Computed values

Q: What does GGA-PBE give for ordered Mg0.25Cd0.75S (space group No. 156)?
A: The computed Eg^dir is 1.442 eV.